Task: estimate the HSE06 result for tetragonal barium dioxide [I4/mmm, No. 139].
Answer: calculated minimum direct energy gap 3.72 eV, mass density 5.66 g/cm³ and energy above the convex hull of competing phases -205 meV per atom
As measured, it has a density of 5.43 g/cm³ (tetragonal).

Task: estimate the HSE06 result for K2Ba2Te3 [P4/nmm].
Answer: calculated minimum direct energy gap 2.46 eV